DFT results

| Formula | Symmetry | Case | Functional | Remark | Result |
|---|---|---|---|---|---|
| a-In–Ga–Zn–O with cation ratio In:Ga:Zn = 5:1:6 | - | O atom (bonded to 1 In and 3 Zn; 3.04 Å from the defect) at an O vacancy holding two H (charge +2; as one H on metal and a hydroxyl; the missing O was bonded to 1 In, 1 Ga and 1 Zn; nearest metals Zn at 1.7 Å, Ga at 2.0 Å, In at 2.8 Å, Zn at 3.3 Å and Zn at 3.3 Å) | r2SCAN meta-GGA | not checked against measurements; a learned potential made the glass; without the cell's charged background, about 0.2 eV higher per unit of positive charge; with the core hole its sign may differ | initial-state oxygen 1s core-electron binding energy minus its mean value in the film without defects -0.09 eV; initial-state chemical shift of the O 1s XPS binding energy from the same atom's defect-free value 0.16 eV |
| amorphous SiO2 with 4.1 OH per 100 Å² of surface | - | reaction Mo(cht)(CO)3 → Mo(cht)(CO)2* + CO (Mo(cht)(CO)3 = tricarbonyl(cycloheptatriene)molybdenum) at a full inhibitor layer of acetic acid (bound by AcOH + OH* → C2H3O2* + H2O; 3.4 per nm²), 1.45 nm² cell, gas at 10 Pa | transition-state theory on ωB97M-V//r²SCAN+rVV10 | not checked against measurements; a spectator ligand has slipped on or left its metal; a structure isn't fully relaxed; from a constrained structure, not a true saddle; one patch of a glass that a learned potential made; the slab has a lower form; with estimated vibrations | decadic logarithm of the rate coefficient in s⁻¹ for reaction out of the adsorbed state at 250 °C -9.3 |
| otherwise bare Si(001)-2×1 | - | band of the bend of GeH bonded to three Si (2 modes per cell) at the reacting site before the step Cl* + H* → HCl(g) (at neighbouring atoms of two dimers in one row (Si-Cl and Ge-H)), 2.4 nm² cell | r²SCAN+rVV10 | not checked against measurements; this method's intensities are noisy on Si and Ge, and weak ones by twofold or more | IR intensity per cell from the dynamic dipole normal to the surface 0.1 km/mol |
| amorphous SiBCN with 8% H (modelled as Si28B24N54C8H10) | - | reaction B-N + HF → B-F + H-N of one molecule with one B-N bond, at one 1.45 Å bond picked for a low transition state and for a low product, with the attacked B bonded to 3 N, and the leaving N to 1 H and 2 B at angles of 104° and 118° to the bond | r²SCAN+rVV10 | barely checked against measurements; the glass is a bond-switching model; this glass's gap and easiest reactions may be those of defects; probably about 0.2 eV too low, to judge by coupled cluster on molecules; the highest of 2 saddles; the attacked bond doesn't fully break | energy of the transition state with respect to the separated reactants (free molecule and glass) -0.62 eV; ETS − E(lowest state of the molecule beside the bond) 0.14 eV |
| the gas-phase reaction ZrCl3(NHEt) → ZrHCl3 + HN=CHMe | - | - | PBE0-D3(BJ) | not checked against measurements; the saddle lies below the separated products | enthalpy of activation at 298 K (one step) 164.4 kJ mol⁻¹; entropy of activation at 298 K and 1 bar (one step) -14 J/(mol K) |
| phosphosilicate glass (PSG) with P:Si = 1:8 (Si32P4O74 model) | - | one NO molecule, at one cell's bottleneck, in a ring of 9 Si, 1 P and 10 O atoms, centred 2.25 Å from the nearest atom of the undisturbed glass, closest contact N to O 2.37 Å | r²SCAN+rVV10 | the glass is a bond-switching model; the search can miss sites where the gas takes an electron or reacts | jump length across the barrier 3.1 Å; largest shift in position of a glass atom from before to after the hop 0.9 Å; ETS − E(shallower site) for that single hop at coarser settings 0.09 eV; Em of that single hop from its lower-energy site (coarser settings) 0.54 eV |
| a-In–Ga–Zn–O with cation ratio In:Ga:Zn = 1:3:6 | - | O atom (bonded to 1 Ga and 3 Zn; 3.95 Å from the defect) at interstitial H (charge +1; as a hydroxyl; nearest metals Zn at 2.4 Å, Zn at 2.5 Å, Zn at 2.7 Å, Ga at 2.9 Å and In at 2.9 Å) | r2SCAN meta-GGA | such values missed their lab check; a learned potential made the glass | ¹⁷O C_Q 3.27 MHz; EFG tensor asymmetry 0.47 |
| antiparallel bilayer of CdI2-type CaCl2 on InSe in AbbA CbA stacking | - | sites lettered from the bottom, anions in capitals, strained to a common lattice | DFT-LDA | not checked against measurements | E − E(AbbA BaC) 7.01 meV per unit cell; van der Waals gap (distance between facing atomic planes) 2.891 Å; electrostatic potential of the top vacuum region relative to the bottom one 155.9 mV; frequency of the shearing vibration between rigid layers 18.5 cm⁻¹; LB mode frequency (rigid-layer approximation) 32.9 cm⁻¹ |
| PbZrO3 | Pbam | Ca on Zr's site | HSE06 hybrid DFT | the host's gap is unsure | (0/-2) defect level above the top of the valence band 0.69 eV; (0/-2) defect level below the bottom of the conduction band 3.19 eV |
| a-In–Ga–Zn–O with cation ratio In:Ga:Zn = 2:1:2 | - | O atom (neighbours Zn at 1.95 Å (which has 4 O), In at 2.06 Å (5 O), In at 2.16 Å (5 O), In at 2.64 Å (6 O)), defect-free, quenched sample 4, 1 eV broadening, energy scale calibrated to ZnO's measured peak | r²SCAN with half a core hole | such values missed their lab check; a learned potential made the glass | O K-edge absorption threshold (taken at a cross-section of 0.25 Mb) 531.36 eV; center of mass of the O K-edge XAS spectrum between 528 and 548 eV 538.15 eV; X-ray absorption peak energy Ep (O K edge, 1st of 3 peaks) 533.8 eV; O K-edge absorption peak energy (2nd of 3 peaks) 538.3 eV; O K-edge absorption peak energy (3rd of 3 peaks) 545.3 eV |
| interstitial hydrogen at the commensurate Ru(0001)/Al3Sc(111) interface | - | one solute atom per 0.87 nm², matched at 3:13 surface cells, rotated by 16.1°, Ru strained by 2.7% and 2.7% | GGA-PBEsol | the same calculation in r2SCAN missed its lab check; an idealized interface, with no sites tried inside the Ru; the conductor would break within itself first | Rice-Wang change in work of separation per solute atom, solute on the Al3Sc fracture surface (negative if embrittling) -0.47 eV |
| a-HfO2 functionalized with OH at 6.7 groups/nm² | - | C atom (in CH3; bonded to 3 H, and to O of the surface) of reacted CH2 (turned into CH3 (with H from the slab, on O)), coverage 0.84 per nm² | PBEsol ΔSCF on r²SCAN+rVV10 geometries | not checked against measurements; one small patch, and a learned potential made the glass; other products may be lower | C 1s binding energy shift relative to C bonded to 4 H in gas-phase CH4 -0.39 eV |
| amorphous In-Zn mixed oxide with a molar In-to-Zn ratio of 5:1 | - | H atom (of a hydroxyl; nearest O at 0.991 and 1.77 Å; its O has In at 2.19 Å (which has 6 O), Zn at 2.24 Å (4 O), In at 2.27 Å (6 O)) at interstitial H (charge -1; as a hydroxyl; nearest metals Zn at 2.1 Å, In at 2.5 Å, In at 2.5 Å, In at 2.6 Å and In at 3.2 Å) | LAK on r²SCAN geometries | such values missed their lab check, which had only other elements; a learned potential made the glass; it may ionize in a larger cell; metals trap two of the electrons, and in HSE06 such forms are almost never as stable as charge +1 | ²H quadrupole coupling C_Q (eQV_zz/h) 0.215 MHz; EFG tensor asymmetry 0.06 |
| Co | P63/mmc | free-standing 1.19 nm thick (0001) film, 6 atomic layers | RPBE on rescaled PBEsol geometries | this method missed its lab check on elements' work functions | workfunction ϕ 4.74 eV |
| low-density amorphous InGaZnO4 (5.24 g/cm³) | - | In atom (neighbours O at 2.15, 2.23, 2.25, 2.30 and 2.47 Å; H at 1.75 Å; nearest metal Zn at 2.96 Å; 1.75 Å from the defect) at interstitial H (charge -1; as H on metal; nearest metals In at 1.7 Å, Ga at 2.7 Å, Zn at 3.0 Å, Zn at 3.3 Å and Ga at 3.5 Å) | HSE06 on r²SCAN geometries | such values missed their lab check, which had only other elements; a learned potential made the glass; usually not the lowest form at this charge; the sign means little, as η is near 1 | ¹¹⁵In NMR quadrupolar coupling parameter C_Q -332 MHz; EFG tensor asymmetry 0.93 |
| loss of one F atom from adsorbed Al(CH3)F to the W(110) surface, leaving Al(CH3)* and F* | - | - | optB88-vdW//rev-vdW-DF2 | the same calculation in rev-vdW-DF2 missed its lab check | activation energy from the adsorbed reactant 0.46 eV |
| clean 2×1 Ge(001) with all top-layer sites occupied by silicon | - | reaction SiH2Cl2(g) → SiHCl2* + H* (dissociative adsorption) at the two atoms of one dimer (bare Si and bare Si), 2.56 nm² cell | RPBE//r²SCAN+rVV10 | r2SCAN+rVV10 missed its lab check on barriers | ΔE‡ (from the adsorbed state) -0.03 eV; ETS relative to separated reactants 0.36 eV; reverse barrier 1.97 eV; overall energy barrier (largest rise from any state to a later one) 0.39 eV |
| monoclinic Hf0.5Zr0.5O2, space group P21/c, doped with scandium (6.25% of cation sites) and containing 1.56% compensating oxygen vacancies | - | clamped to the polar phase's (111) plane at -2% biaxial strain, in its own lowest orientation, one quasi-random Hf15Zr15Sc2O63 cell | r²SCAN+rVV10 | the monoclinic phase is strongly distorted | mean Bader net atomic charge on scandium 2.12 e; mean Bader net atomic charge on hafnium 2.72 e; mean Bader net atomic charge on zirconium 2.69 e; mean Bader net atomic charge on oxygen -1.35 e |
| layered hexagonal (held flat) GaN with La on 8.33% of the cation sites | - | clamped to the wurtzite phase's (0001) plane at -3% biaxial strain, one quasi-random Ga44La4N48 cell | GGA-PBEsol | not checked against measurements | cell length a 3.155 Å; lattice constant c 6.034 Å |
| wurtzite Al0.75Sc0.25N with Ga on 50% of the cation sites | - | stress-free, one quasi-random Ga24Sc12Al12N48 cell | r²SCAN+rVV10 | this method missed its lab check | thickness-mode electromechanical coupling coefficient kt² 9.0 % |
| reaction Ru(acac)* → Ru* + acac* on Ru/Si-terminated CsCl-type RuSi(110) | - | acac: acetylacetonate | harmonic transition-state theory on RPBE//rev-vdW-DF2 | - | log₁₀ of the forward rate constant kf (s⁻¹) at 200 °C -3.3; log₁₀ of the forward rate constant kf (s⁻¹) at 300 °C -0.5; log₁₀ of the forward rate constant kf (s⁻¹) at 400 °C 1.5; log10 of the backward rate constant in site⁻¹ s⁻¹ at 300 °C and unit coverages 12.9 |
| monoclinic P21/c HfO2 doped with 6.25% Si on the cation sites | - | clamped to the polar phase's (111) plane at -3% biaxial strain, in its own lowest orientation, one quasi-random Hf30Si2O64 cell | r²SCAN+rVV10 | the monoclinic phase is strongly distorted | mean Bader net atomic charge on silicon 3.31 e; mean Bader net atomic charge on hafnium 2.72 e; mean Bader net atomic charge on oxygen -1.38 e |
| Ni3Si | Pm-3m | jump of one host Ni atom into a neighboring Ni vacancy, 2.45 Å jump with fractional vector 0.5, 0, 0.5 | RPBE + a wind-force scattering model | the same calculation in r2SCAN missed its lab check; may be far off, as the crystal has few carriers; not relaxed in its magnetic state; its sign is often wrong in transition metals | wind effective valence times resistivity, K, with the current parallel to the atomic jump (negative sign for a wind force along the electron flow) -72 μΩ·cm |
| wurtzite AlN co-doped with Ca (8.33% of cation sites) and Ti (8.33% of cation sites) | - | (0001) film at +3% biaxial strain, one quasi-random Al40Ca4Ti4N48 cell | r²SCAN+rVV10 | this method missed its lab check | electronic dielectric constant in the basal plane 4.80; ion-clamped dielectric constant parallel to c 5.07 |